* SnMnHgSe₄ (P222, No. 16): DFT-r2SCAN formation energy -0.50 eV per atom
* KLa2MnS5 (I4/mcm): DFT-r2SCAN largest atomic moment 3.58 μB, magnetisation 0.21 T, size of the spin polarisation at Fermi level 100 %, lead of parallel spins over the best other order 13 meV per magnetic atom
* CuGaSe2 (P-4m2): DFT-HSE06 magnetic moment 0.00 μB per atom
* VFeLiO₄ (Imma, No. 74): DFT-r2SCAN formation energy -2.24 eV per atom
* CsAsO₃ (C222₁, No. 20): DFT-r2SCAN calculated least direct gap 4.46 eV
* lithium aluminum disulfide (R3̄m, No. 166): DFT-r2SCAN bulk modulus 67 GPa
* CuCsO₂ (Cmcm, No. 63): DFT-HSE06 calculated band gap 3.02 eV
* Co₉U₅B₄ (P6/mmm, No. 191): DFT-r2SCAN (remark: the magnetic order is undecided) largest atomic moment 1.64 μB, magnetisation 0.00 T, size of the spin polarisation at Fermi level 0.0 %